Q: What does PBEsol+D3 give for ordered Mg0.25Zn0.75O [Pm, monoclinic] (+1.5% biaxial strain in the (010) plane)?
A: The electron band mass is 0.20 m_0.